With r2SCAN+D4, we obtain for HfMoO4(SeO3) (space group No. 1) a hole mass in the heaviest direction of 13.93 mₑ, a density-of-states mass of the holes of 6.37 mₑ, a holes' distance to the next band at their edge of 0.28 eV and a holes' least distance to the next band, among the states near their edge of 0.18 eV. Calculations on LiInS2 (space group Pna21) with DFT-r2SCAN yield a hole mass in the heaviest direction of 2.03 mₑ, a density-of-states mass of the holes of 2.45 mₑ, a holes' distance to the next band at their edge of 0.01 eV and a holes' least distance to the next band, among the states near their edge of 0.00 eV.